{"compound": "rhodium palladium arsenide RhPdAs", "space_group": "#129", "method": "PBEsol", "DOS within ~0.2 eV of EF [states/eV per atom]": 0.144, "direction-averaged Drude plasma frequency [eV]": 3.085, "in-plane Drude plasma frequency [eV]": 3.257, "intraband plasma frequency ωp (E ∥ c) [eV]": 2.709, "orientation-averaged ρλ product [10⁻¹⁶ Ω m²]": 33.40, "in-plane ρ0 × λ (⊥ c) [10⁻¹⁶ Ω m²]": 29.94}
{"compound": "MgPtCuGa", "space_group": "F-43m", "method": "optPBE-vdW", "DOS within ~0.2 eV of EF [states/eV per atom]": 0.309, "Fermi-surface average of vF [10⁵ m/s]": 10.47, "G_Hill [GPa]": 22.83, "Hill-averaged Young's modulus [GPa]": 64.22, "stiffness matrix element C11 [GPa]": 119.5, "stiffness matrix element C12 [GPa]": 111.4}
{"compound": "Zn2Si", "space_group": "P-3m1", "system": "on the lattice of Zn2Ga", "method": "LDA", "DOS within ~0.2 eV of EF [states/eV per atom]": 0.317, "Fermi-surface average of vF [10⁵ m/s]": 11.82}
{"compound": "tin platinum selenide SnPtSe₄", "space_group": "#10", "method": "PBEsol", "DOS within ~0.2 eV of EF [states/eV per atom]": 0.374}
{"compound": "Sc2HfCu", "space_group": "P4/mmm", "system": "+1% uniaxial strain along [001]", "method": "PBEsol", "DOS within ~0.2 eV of EF [states/eV per atom]": 1.008, "Fermi-surface average of vF [10⁵ m/s]": 2.842, "strain energy Es [meV per atom]": 0.453, "uniaxial stress (tension positive) [GPa]": 0.873}
{"compound": "manganese scandium oxide MnSc₂O", "space_group": "#160", "method": "r2SCAN", "DOS within ~0.2 eV of EF [states/eV per atom]": 0.570, "Fermi-surface average of vF [10⁵ m/s]": 2.844, "spin polarization P close to the Fermi level [%]": -20.55, "maximum atom-resolved spin moment [μ_B]": 3.772}
{"compound": "Ba-Sr-Ag compound Ba₂SrAg", "space_group": "#123", "method": "HSE06", "DOS within ~0.2 eV of EF [states/eV per atom]": 0.982, "Fermi-surface average of vF [10⁵ m/s]": 2.419}
{"compound": "Co-Cu-Al compound CoCuAl", "space_group": "#107", "system": "-3.6% strain along the [110] axis, no transverse cell relaxation", "method": "HISS", "DOS within ~0.2 eV of EF [states/eV per atom]": 0.254, "Fermi-surface average of vF [10⁵ m/s]": 7.989}
{"compound": "MoSn2Se6", "space_group": "C2/m", "method": "rVV10", "DOS within ~0.2 eV of EF [states/eV per atom]": 0.508, "spin polarization P close to the Fermi level [%]": 16.92, "G_Hill [GPa]": 17.03, "Hill-averaged Young's modulus [GPa]": 44.43, "maximum atom-resolved spin moment [μ_B]": 0.465, "polycrystalline Poisson's ratio ν (Hill average)": 0.304}
{"compound": "HfSnSe₂Te₂", "space_group": "#164", "system": "-2.4% [0001] uniaxial strain", "method": "rev-vdW-DF2", "DOS within ~0.2 eV of EF [states/eV per atom]": 0.182, "strain energy Es [meV per atom]": 1.855, "uniaxial stress (tension positive) [GPa]": -0.773}
{"compound": "InAuSb2", "space_group": "Pmm2", "method": "r2SCAN", "remark": "doubtful: the cells may differ in a second way, such as a distortion that only some of them made, so their differences needn't come from the stated change", "DOS within ~0.2 eV of EF [states/eV per atom]": 0.384, "Fermi-surface average of vF [10⁵ m/s]": 10.15}
{"compound": "MgVGe", "space_group": "P4/nmm", "system": "at 2 GPa", "method": "LDA", "DOS within ~0.2 eV of EF [states/eV per atom]": 0.502}